Calculated properties

Compound  Symmetry  System  Functional  Remark  Electron effective mass [m_0]
WMo3S6Se2  Pm  +1% uniaxial strain along [010], other dimensions held  r2SCAN+D3(BJ)  doubtful  0.67
Cd2As3I  C2/c  (001) in-plane biaxial strain of +4.5%  DFT-PBE  -  0.30
SiSSe  P3m1  -  DFT (LDA)  -  0.31
SnGe2Si3N8  C2  +2% biaxial strain in the (001) plane  WC  -  0.29
Cd2Zn3S5  R3m  -3% biaxial strain in the (11-20) plane, other dimensions held  WC  -  0.17
cadmium zinc telluride (Cd2ZnTe3)  I-4m2  -  DFT (LDA)  -  0.06
La2YAlO6  P-6m2  -  AM05  doubtful  0.45
ordered GaP0.4As0.4Sb0.2  I-4m2  (001) in-plane biaxial strain of +3.6%  DFT-PBEsol  doubtful: the gap is so narrow that the bands may be inverted  0.03